Q: What does DFT (PBE) give for SrZrO3 (Pm-3m) (at 5 GPa)?
A: The calculated direct gap Eg,dir is 3.662 eV.

Q: What does MACE-MPA-0 (machine-learned potential) give for TiTaSi (Pnma)?
A: The formation energy per atom is -0.6 eV per atom.

Task: estimate the PET-OMat-S (machine-learned potential) result for MoCoCdAl9 (P-6m2).
Answer: frequency of the lowest Γ-point optical mode (negative values denote imaginary frequencies) -63.49 cm^-1

Task: estimate the MACE-MPA-0 (machine-learned potential) result for WCu2Al (Fm-3m) (remark: without LO-TO splitting).
Answer: maximum zone-center phonon frequency (no LO-TO splitting) 261 cm^-1

Task: estimate the DFT (PBE) result for HfTa2 (Fd-3m) (on the lattice of HfV2) (remark: without LO-TO splitting).
Answer: maximum zone-center phonon frequency (no LO-TO splitting) 328 cm^-1

Task: estimate the PET-OMat-S (machine-learned potential) result for LiY2ZnIn2 (P-6m2).
Answer: VRH shear modulus G 29.23 GPa, polycrystalline Young's modulus (Hill) 73.94 GPa, C11 101.5 GPa, C12 29.21 GPa, C13 39.09 GPa and C33 62.26 GPa

Task: estimate the DFT (PBE) result for ordered Ga0.25In0.75As (R3m).
Answer: formation energy per atom -0.2 eV per atom

Q: What does DFT (LDA) give for SnCdSe2 (R3m)?
A: The directionally averaged hole effective mass (harmonic mean) is 0.694 m₀.

Task: estimate the DFT (PBE) result for Zn2SnGeO6 (R3).
Answer: frequency of the lowest Γ-point optical mode (negative values denote imaginary frequencies) 105.6 cm^-1

Task: estimate the DFT (PBEsol) result for In2GaSbAs2 (P3m1).
Answer: unit-cell parameter a 4.309 Å, c lattice constant 10.63 Å, mass density 5.546 g/cm^3, mean NN distance 2.615 Å, shortest bond length from As to its first coordination sphere 2.582 Å and maximum first-shell bond length around arsenic 2.647 Å

Q: What does DFT (PBEsol) give for Sn4GeSeTe4 (R3m) (+1.2% biaxial strain in the (0001) plane)?
A: The strain energy is 1.815 meV/atom and the mean in-plane stress σ∥ (positive = tensile) is 0.858 GPa.

Q: What does PET-OMAD-S (machine-learned potential) give for CdO (P63/mmc)?
A: The B0 is 133 GPa.
Experimentally, CdO (Fm-3m) has a bulk modulus of 140 GPa.